GaTaO4 [I41md] / DFT-r2SCAN / position of the strongest infrared absorption band: 226 cm^-1 / I<sub>IR</sub> of the strongest band: 1811 km/mol / total IR intensity: 7605 km/mol / wavenumber of the highest-lying longitudinal polar phonon: 824 cm^-1
MnWF<sub>6</sub> [No. 148] / r2SCAN+U and HSE06 / position of the strongest infrared absorption band: 494 cm^-1 / I<sub>IR</sub> of the strongest band: 1138 km/mol / total IR intensity: 2436 km/mol / wavenumber of the highest-lying longitudinal polar phonon: 630 cm^-1
Ca<sub>2</sub>ZnZrS<sub>5</sub> [No. 36] / DFT-r2SCAN / position of the strongest infrared absorption band: 150 cm^-1 / I<sub>IR</sub> of the strongest band: 1262 km/mol / total IR intensity: 5184 km/mol / wavenumber of the highest-lying longitudinal polar phonon: 366 cm^-1
beta-copper pyrophosphate / r2SCAN and HSE06 / position of the strongest infrared absorption band: 1042 cm^-1 / I<sub>IR</sub> of the strongest band: 2333 km/mol / total IR intensity: 8958 km/mol / wavenumber of the highest-lying longitudinal polar phonon: 1254 cm^-1
Sr<sub>2</sub>Mn<sub>2</sub>OSe<sub>2</sub>F<sub>2</sub> [No. 139] / r2SCAN and HSE06 / position of the strongest infrared absorption band: 433 cm^-1 / I<sub>IR</sub> of the strongest band: 1560 km/mol / total IR intensity: 3963 km/mol / wavenumber of the highest-lying longitudinal polar phonon: 500 cm^-1
Ba4O3F2 [C2/m] / DFT-r2SCAN / position of the strongest infrared absorption band: 155 cm^-1 / I<sub>IR</sub> of the strongest band: 837 km/mol / total IR intensity: 4463 km/mol / wavenumber of the highest-lying longitudinal polar phonon: 411 cm^-1
FeScO<sub>3</sub> [No. 194] / r2SCAN+U and HSE06 / position of the strongest infrared absorption band: 319 cm^-1 / I<sub>IR</sub> of the strongest band: 2475 km/mol / total IR intensity: 5182 km/mol / wavenumber of the highest-lying longitudinal polar phonon: 721 cm^-1
MgGaAlSe<sub>4</sub> [No. 82] / r2SCAN+rVV10 and r2SCAN / position of the strongest infrared absorption band: 369 cm^-1 / I<sub>IR</sub> of the strongest band: 552 km/mol / total IR intensity: 1975 km/mol / wavenumber of the highest-lying longitudinal polar phonon: 394 cm^-1
V<sub>2</sub>Si<sub>4</sub>O<sub>11</sub> [No. 2] / r2SCAN+U and HSE06 / position of the strongest infrared absorption band: 1074 cm^-1 / I<sub>IR</sub> of the strongest band: 2219 km/mol / total IR intensity: 14699 km/mol / wavenumber of the highest-lying longitudinal polar phonon: 1282 cm^-1
K<sub>2</sub>ZnGe<sub>2</sub>O<sub>6</sub> [No. 20] / DFT-r2SCAN / position of the strongest infrared absorption band: 698 cm^-1 / I<sub>IR</sub> of the strongest band: 804 km/mol / total IR intensity: 4921 km/mol / wavenumber of the highest-lying longitudinal polar phonon: 870 cm^-1
La<sub>2</sub>SiO<sub>4</sub>(CN<sub>2</sub>) [No. 2] / DFT-r2SCAN / position of the strongest infrared absorption band: 2035 cm^-1 / I<sub>IR</sub> of the strongest band: 4187 km/mol / total IR intensity: 10386 km/mol / wavenumber of the highest-lying longitudinal polar phonon: 2121 cm^-1
Y<sub>2</sub>MgPtO<sub>6</sub> [No. 14] / DFT-r2SCAN / position of the strongest infrared absorption band: 467 cm^-1 / I<sub>IR</sub> of the strongest band: 931 km/mol / total IR intensity: 7091 km/mol / wavenumber of the highest-lying longitudinal polar phonon: 699 cm^-1
CsCl-type rubidium bromide / r2SCAN+rVV10 and r2SCAN / position of the strongest infrared absorption band: 86 cm^-1 / I<sub>IR</sub> of the strongest band: 104 km/mol / total IR intensity: 104 km/mol / wavenumber of the highest-lying longitudinal polar phonon: 129 cm^-1 [measured: RbBr (Fm-3m): zone-centre LO phonon = 129 cm⁻¹ (at 77 or 295 K)]
anapaite (Ca<sub>2</sub>Fe(PO<sub>4</sub>)<sub>2</sub>·4H<sub>2</sub>O) / r2SCAN+U and HSE06 / position of the strongest infrared absorption band: 2905 cm^-1 / I<sub>IR</sub> of the strongest band: 7093 km/mol / total IR intensity: 28144 km/mol / wavenumber of the highest-lying longitudinal polar phonon: 3346 cm^-1
As2Se3 [R-3m] / r2SCAN+rVV10 and r2SCAN / position of the strongest infrared absorption band: 22 cm^-1 / I<sub>IR</sub> of the strongest band: 6125 km/mol / total IR intensity: 6374 km/mol / wavenumber of the highest-lying longitudinal polar phonon: 237 cm^-1
ZnGaAlSe<sub>4</sub> [No. 82] / DFT-r2SCAN / position of the strongest infrared absorption band: 344 cm^-1 / I<sub>IR</sub> of the strongest band: 656 km/mol / total IR intensity: 1727 km/mol / wavenumber of the highest-lying longitudinal polar phonon: 386 cm^-1